According to GGA-PBEsol, TiCu3 (space group P4/mmm, tetragonal) has a Debye temperature ΘD from the average sound velocity of 346.5 K.
At the r²SCAN+D3(BJ) level, HfTeSe2S2 (space group P-1, triclinic) shows a volume per atom of 25.2 Å3/atom.
At the HSE06 hybrid DFT level, TiCrNiAl (space group F-43m, cubic) (under uniaxial strain of -1.2% in the [001] direction) shows a net magnetization of 1.25 Bohr magnetons per atom.
According to MACE-MPA-0 (machine-learned potential), ScAgZnAl (space group F-43m, cubic) (remark: without LO-TO splitting) has a highest optical phonon frequency at Γ of 226 cm-1.